Simulation summary

AuAgBi4 in P4/mmm by DFT (PBEsol) => mean atomic volume 28.1 A^3/atom
BaIr2Sb2 in I4/mmm by r2SCAN meta-GGA => lowest zone-center optical phonon frequency (negative if imaginary) 70.29 1/cm
PdTi in P21/m by DFT (PBEsol) => Pd-site bond length averaged over the 12 nearest neighbours 2.773 Å
GaHfS in P4/nmm by PET-OMAD-S (machine-learned potential) => formation enthalpy -1.09 eV atom⁻¹
ZnNiSc2Si2 in Pmm2 by r2SCAN meta-GGA => formation enthalpy -0.71 eV atom⁻¹
PtTa in P4/nmm by PET-OMat-S (machine-learned potential) => lowest zone-center optical phonon frequency (negative if imaginary) 103.9 1/cm
Ba2Au4ZnGaIn2 in C222 by r2SCAN meta-GGA => lowest zone-center optical phonon frequency (negative if imaginary) 21.79 1/cm
AgSc2In in P4/mmm, on the lattice of MgSc2In by BEEF-vdW => lowest zone-center optical phonon frequency (negative if imaginary) 76.45 1/cm
SnIrTe4 in C2/m, +3% [001] uniaxial strain by r2SCAN meta-GGA => longest Sn bond length in the first coordination shell 2.989 Å, average transverse strain -0.953 %
lithium gallium selenide in P-4m2 by DFT (PBEsol) => formation enthalpy -0.86 eV atom⁻¹
ordered MoGe0.25Si1.75 in Pmm2 by DFT (PBEsol) (remark: without LO-TO splitting) => top zone-centre optical mode 448 1/cm
V2LuLaO8 in I-4m2 by CHGNet 0.3.0 (machine-learned potential) => bulk modulus 111 GPa